WMoSeTe3, neutral vacant Te site (site 1 of 3) in a sheet, supercell size: 36 atoms / HISS (remark: doubtful) / conduction band minimum below the vacuum level 4.07 eV
AlPSiS [P3m1], two-dimensional crystal, layer count 2 / r2SCAN+D3(BJ) (remark: doubtful) / conduction band minimum below the vacuum level 5.23 eV